Formula	Theory	r(Ta-H), leaving ligand, reactant geometry [Å]	sum of Wiberg-Mayer bond orders to the leaving ligand	Relaxed force constant of the cleaved bond, before cleavage [N/m]	Σq_Bader over the atoms of the leaving ligand, reactant state [e]	Vertical electronic dissociation energy (unrelaxed fragments) [kJ/mol]
gas-phase reaction TaHF4 → TaF4 + H	PBE0-D3(BJ)	1.739	0.87	226	-0.38	319